DFT results

formula	symmetry	case	method	remark	result
trigonal Al₂Ge₂La	P3̄m1	-	LAK	doubtful: it includes the strain energy of another functional's geometry	formation energy -0.44 eV/atom
BiSbSeTe₂	-	sheet, +4.5% uniaxial strain in its plane, at right angles to a shortest lattice vector, other dimensions held	PET-OMat-S (machine-learned potential)	-	ΔE vs. the undeformed cell 10.40 meV per atom; 2D uniaxial stress σ (positive in tension) 2.271 N/m
beta-ZnP2	P21/c	-	r²SCAN	-	electron effective mass m* 0.30 m_e
rhombohedral Al₂Co₃Cu₃	R3̄m	on the lattice of Ru3Cu3Al2	GGA-PBE	-	mean nearest-neighbour (NN) spacing 2.520 angstrom; mean bond length between the Co site and its 8 nearest neighbours 2.580 angstrom
monoclinic ordered Mg₀.₂₅Cd₀.₂₅Zn₀.₅S	Pm	+3% biaxial strain in the (001) plane, other dimensions held	GGA-PBE	-	electron effective mass m* 0.17 m_e
trigonal Ge₂S₅SbSc	P3m1	-	r2SCAN+rVV10	-	calculated E_g 0.86 eV
tetragonal Co₂Fe₅MnNi₂	P4/mmm	-2% uniaxial strain along [100]	GGA-PBEsol	-	net spin moment 1.88 μB per atom
Ti2SiN4	I-42d	-	PET-OMAD-S+D3(BJ) (machine-learned potential)	-	Voigt–Reuss–Hill shear modulus 78.50 GPa; isotropic Young's modulus in the Voigt–Reuss–Hill (VRH) scheme 203.8 GPa; elastic stiffness c11 264.7 GPa; elastic stiffness c12 150.9 GPa; elastic stiffness c13 103.5 GPa; elastic stiffness c33 270.4 GPa
tetragonal ordered Zr₀.₅Hf₀.₅O₂	P4̄m2	-	PW91	without LO-TO splitting	highest optical phonon frequency at Γ 654 cm-1
monoclinic GeIn₂O₇Si	Cm	-3% biaxial strain in the (001) plane	PBE+D3	-	calculated E_g 2.52 eV
trigonal Cd₃Mg₃S₄Se₂	P3m1	-	PET-OMAD-S (machine-learned potential)	-	formation energy -0.97 eV/atom
monoclinic ordered Ga₀.₅Al₀.₅BN₂	Cm	-	GGA-PBEsol	without LO-TO splitting	highest optical phonon frequency at Γ 1016 cm-1
Zr2CN	P4/mmm	+0.75% uniaxial strain along [100]	GGA-PBEsol	-	cell parameter along the c axis 4.604 angstrom; crystallographic density D_x 7.032 g/cm^3; mean nearest-neighbour (NN) spacing 2.302 angstrom; shortest Zr–X distance (X in the first shell) 2.302 angstrom; longest Zr bond length in the first coordination shell 2.312 angstrom; average Poisson strain -0.167 %
CuScSiO4	I212121	at 3 GPa	r²SCAN	-	volume per atom 11.2 A^3/atom
tetragonal CdO₃SnZn	P4mm	-	HSEsol	-	calculated E_g 0.58 eV
monoclinic F₃La₂Lu₂N₃	Pm	-2% biaxial strain in the (001) plane	GGA-PBEsol	-	calculated E_g 1.18 eV
HfPtSe4	P2/m	-	vdW-DF-C09	-	formation energy -0.79 eV/atom
monoclinic lithium metatitanate	C2/c	-0.8% biaxial strain in the (001) plane	GGA-PBE	doubtful	directionally averaged hole effective mass (harmonic mean) 1.152 m_e
monoclinic NbSi₂Zr	Pm	-	MACE-MPA-0 (machine-learned potential)	-	formation energy -0.75 eV/atom
HfZrN2	P-6m2	+3% biaxial strain in the (0001) plane	GGA-PBE	-	unit-cell edge length a 3.268 angstrom; cell parameter along the c axis 16.23 angstrom; crystallographic density D_x 9.880 g/cm^3; mean nearest-neighbour (NN) spacing 2.315 angstrom; shortest Zr–X distance (X in the first shell) 2.322 angstrom; longest Zr bond length in the first coordination shell 2.338 angstrom
Sn2Pb3Si3	R3m	+1% biaxial strain in the (0001) plane	GGA-PBE	-	volume per atom 32.9 A^3/atom
GST-124	-	sheet	LAK	doubtful	E_vac − E_VBM 4.72 eV
orthorhombic AlGa₂Sb₃	Imm2	-	GGA-PBE	without LO-TO splitting	highest optical phonon frequency at Γ 303 cm-1
cubic Au₄InY	F4̄3m	-	PET-OMat-S (machine-learned potential)	-	volume per atom 20.7 A^3/atom
monoclinic HfO₈Si₃	C2/m	on the lattice of GeSi3O8	GGA-PBE	-	directionally averaged hole effective mass (harmonic mean) 1.488 m_e
Li3Fe3PdO8	R-3m	+1.6% biaxial strain in the (0001) plane	MACE-MPA-0 (machine-learned potential)	-	ΔE vs. the undeformed cell 5.086 meV per atom; mean in-plane stress (negative in compression) 4.804 GPa
monoclinic Co₆NiRh	Pm	-	GGA-PBE	-	N(E) within ~0.2 eV of E_F 1.152 states/eV per atom; spin polarization around the Fermi energy -58.45 %; largest atomic spin magnetic moment 1.764 μ_B
trigonal Ge₃Si₂Sn	P3m1	+0.5% uniaxial strain along [0001]	B3LYP	-	calculated E_g 1.04 eV
cubic F₆NaRb₂Y	Fm3̄m	on the lattice of Cs2NaYF6	GGA-PBE	-	mean nearest-neighbour (NN) spacing 2.425 angstrom; mean bond length between the Rb site and its 12 nearest neighbours 3.251 angstrom
trigonal InS₂Se₂V	P3m1	on the lattice of BiVS2Se2	LDA	-	net spin moment 0.12 μB per atom
cubic Al₃S₄	Fd3̄m	+2.25% shear strain between [001] and [110]	PET-MAD-S 1.6 (machine-learned potential)	-	ΔE vs. the undeformed cell 1.319 meV per atom; shear component of the stress tensor 1.023 GPa
AgCu2Sn	Pmn21	-0.5% biaxial strain in the (001) plane	PET-OMAD-S (machine-learned potential)	-	ΔE vs. the undeformed cell 0.332 meV per atom; mean in-plane stress (negative in compression) -0.696 GPa